First-principles data

formula & space group & method & result \\
\hline
CMo2ReSi & Cmcm & r2SCAN & flat-surface absorptance averaged over the solar spectrum 38 %; LSPR quality factor −ε′/ε″ (λ = 450 nm) 0.10; reflectance at 450 nm 53 %; 450 nm reflectivity contrast between light polarizations 14 points \\
MgGeAs2 & I-42d & HSE06 & mean atomic volume 24.7 Å3/atom \\